First-principles data

Q: What does harmonic transition-state theory on r2SCAN+rVV10//rev-vdW-DF2 give for O elimination from adsorbed RuO(chd), giving Ru(chd)* and O*, on Ru(0001) (chd: 1,3-cyclohexadiene) (remark: the same calculation in rev-vdW-DF2 missed its lab check on barriers; an adsorbate's ring lies on the surface, and has nearly left its metal; the barrier may be far too high, as the path may not begin at the reactant's lowest pose)?
A: The decadic logarithm of the forward rate coefficient in s⁻¹ at 200 °C is 6.9, the decadic logarithm of the forward rate coefficient in s⁻¹ at 300 °C is 8.1 and the decadic logarithm of the forward rate coefficient in s⁻¹ at 400 °C is 8.9.

Q: What does harmonic transition-state theory on r2SCAN+rVV10//rev-vdW-DF2 give for the step Ti(CH₃)Cl₃* + H* → Ti(CH₃)Cl₂* + HCl* on Al-terminated Al₃Ti(110) at a pre-existing H coverage of 17.1 per nm² (simulation cell of 1.4 nm² in the surface plane) (remark: the same calculation in rev-vdW-DF2 missed its lab check on clean surfaces' barriers; the barrier may be too high, as the path starts above the reactants' lowest state; the surface itself rearranges; the layer rearranges into a higher form than its reference, and a lower one may exist; the search may have missed a lower arrangement of the layer; a lower path, on which other bonds change too, may exist; may be too fast, as any rise to the separated fragments isn't counted)?
A: The log10 of the forward rate coefficient in s⁻¹ per surface site at 200 °C, for unit coverages of the reactants is -13.8, the log10 of the forward rate coefficient in s⁻¹ per surface site at 300 °C, for unit coverages of the reactants is -9.2 and the log10 of the forward rate coefficient in s⁻¹ per surface site at 400 °C, for unit coverages of the reactants is -6.1.

Q: What does harmonic transition-state theory on RPBE//rev-vdW-DF2 give for the reaction Mo((CH3)3CN)2(N(CH3)2)2* → Mo(CH3C(CH2)(CH3)N)((CH3)3CN)(N(CH3)2)2* + H* on Si-terminated tetragonal MoSi2(112) precovered with 3.6 I per nm² (1.65 nm² cell) (remark: the barrier may be too high, as the path starts above the reactants' lowest state; may be too fast, as any rise to the separated fragments isn't counted; the reactant is unbound in this method, so this means little)?
A: The decadic logarithm of the forward rate coefficient in s⁻¹ at 200 °C is -13.9, the decadic logarithm of the forward rate coefficient in s⁻¹ at 300 °C is -9.1 and the decadic logarithm of the forward rate coefficient in s⁻¹ at 400 °C is -5.8.

Task: estimate the harmonic transition-state theory on rev-vdW-DF2 result for the reaction Al(CH3)2(Cp)* → Al(CH3)2* + (Cp)* on Al-terminated Ni2Al3(10-11) (remark: this method missed its lab check on barriers; an adsorbate's ring lies on the surface, and has nearly left its metal).
Answer: decadic logarithm of the forward rate coefficient in s⁻¹ at 200 °C 13.0, decadic logarithm of the forward rate coefficient in s⁻¹ at 300 °C 13.1 and decadic logarithm of the forward rate coefficient in s⁻¹ at 400 °C 13.1

Task: estimate the harmonic transition-state theory on optB88-vdW//rev-vdW-DF2 result for the reaction AlCpCl2* → AlCpCl* + Cl* on Al/Rh-terminated RhAl(110) (remark: the same calculation in rev-vdW-DF2 missed its lab check on barriers; an adsorbate's ring lies on the surface, and has nearly left its metal).
Answer: decadic logarithm of the forward rate coefficient in s⁻¹ at 200 °C 9.6, decadic logarithm of the forward rate coefficient in s⁻¹ at 300 °C 10.1, decadic logarithm of the forward rate coefficient in s⁻¹ at 400 °C 10.4 and log10(k_rev/s⁻¹) at 300 °C, per site at unit coverages 9.7

Q: What does harmonic transition-state theory on optB88-vdW//rev-vdW-DF2 give for the reaction Ir(CH2CHCHCH2)(Cp)* + O* → Ir(CH2CHCHCH)(Cp)* + OH* on Ir(100) (remark: the same calculation in rev-vdW-DF2 missed its lab check on barriers; the path may rise further; a lower path, on which other bonds change too, may exist; only an estimate, as no saddle converged)?
A: The log10 of the forward rate coefficient in s⁻¹ per surface site at 200 °C, for unit coverages of the reactants is 7.2, the log10 of the forward rate coefficient in s⁻¹ per surface site at 300 °C, for unit coverages of the reactants is 8.1, the log10 of the forward rate coefficient in s⁻¹ per surface site at 400 °C, for unit coverages of the reactants is 8.7 and the log10(k_rev/s⁻¹) at 300 °C, per site at unit coverages is -23.6.

Task: estimate the harmonic transition-state theory on rev-vdW-DF2 result for cyclo[CH₂CH₂CH₂CH₂CH₂CH₂]_ads → cyclo[CH₂CH₂CH₂CH₂CH₂CH]_ads + H_ads at the rhodium (100) surface (remark: this method missed its lab check on barriers).
Answer: decadic logarithm of the forward rate coefficient in s⁻¹ at 200 °C 8.8, decadic logarithm of the forward rate coefficient in s⁻¹ at 300 °C 9.4, decadic logarithm of the forward rate coefficient in s⁻¹ at 400 °C 9.9, log10(k_rev/s⁻¹) at 300 °C, per site at unit coverages 8.1 and log10 of the reactive sticking coefficient at 300 °C -0.1

Task: estimate the harmonic transition-state theory on RPBE//rev-vdW-DF2 result for the reaction Al(N(CH3)2)(dmap)* → Al(N(CH3)2)* + dmap* on Al/Cu-terminated θ-CuAl2(101) (dmap: 1-dimethylamino-2-propoxide) (remark: DFT didn't follow the whole path).
Answer: decadic logarithm of the forward rate coefficient in s⁻¹ at 200 °C 3.1, decadic logarithm of the forward rate coefficient in s⁻¹ at 300 °C 5.1, decadic logarithm of the forward rate coefficient in s⁻¹ at 400 °C 6.5 and log10(k_rev/s⁻¹) at 300 °C, per site at unit coverages 8.9